{"compound": "PbRu3O8 (lead ruthenium oxide)", "space_group": "C2/m, no. 12", "method": "PBEsol", "energy of formation [eV/atom]": -1.07}
{"compound": "MnCoF4", "space_group": "Cmmm", "method": "PET-OMat-S (machine-learned potential)", "lowest optical phonon at the zone centre (negative if imaginary) [cm⁻¹]": 18.30}